Zr2CSi (1 0 0) [No. 31], slab thickness = 6.4 Å
functional: PBEsol
density of electronic states g(E) within roughly 0.2 eV on either side of the Fermi level: 0.469 states/eV per atom

ScTiSnN [No. 164], C substituting for N (next to 6 Ti), 1 out of 8
functional: r²SCAN
ΔE_sub: 1.27 eV